- hexagonal VBC (space group P-6m2): PET-OMat-S (machine-learned potential) K$_0$ 274 GPa
- Ga2Al2SnO8 (space group C2/m): SevenNet-0 (machine-learned potential) K$_0$ 145 GPa
- orthorhombic AlInPAs (space group Pmm2): DFT-PBEsol K$_0$ 70 GPa
- monoclinic MoMnGe$_2$ (space group P2$_1$): MACE-MPA-0 (machine-learned potential) K$_0$ 114 GPa
- trigonal ordered W$_{0.75}$Mo$_{0.25}$N (space group P3m1): PET-OMat-S (machine-learned potential) K$_0$ 288 GPa
- Ba2PbBi2 (space group Cmc21): PET-OMat-S (machine-learned potential) K$_0$ 19 GPa
- trigonal ordered Mg$_{0.5}$Zn$_{0.5}$Se (space group P3m1): DFT (LDA) K$_0$ 58 GPa
- monoclinic W$_2$NbTaC$_4$ (space group P2/m): PET-OMat-S (machine-learned potential) K$_0$ 327 GPa
- Sc2TaNbO8 (space group Immm): MACE-MPA-0 (machine-learned potential) K$_0$ 180 GPa
- cubic In$_2$SiF$_6$ (space group Fm-3m): SevenNet-0 (machine-learned potential) K$_0$ 21 GPa
- cubic Pb$_3$GeSe$_4$ (space group Pm-3m), in the Ba$_3$GeSe$_4$ lattice: PET-MAD-S 1.6 (machine-learned potential) K$_0$ 23 GPa
- tetragonal CuLi$_2$NaO$_2$ (space group I4mm): MACE-MPA-0 (machine-learned potential) K$_0$ 60 GPa
- orthorhombic Te$_2$Ta$_2$S$_9$ (space group Fdd2): MACE-MPA-0+D3(BJ) (machine-learned potential) K$_0$ 27 GPa
- cubic BiF$_3$ (space group Pm-3m): DFT-PBEsol K$_0$ 69 GPa
- monoclinic YLaLi$_6$As$_4$ (space group P2/m): SevenNet-0+D3(BJ) (machine-learned potential) K$_0$ 67 GPa
- rhombohedral GaAl$_6$As$_6$Bi (space group R3m): MACE-MPA-0 (machine-learned potential) K$_0$ 71 GPa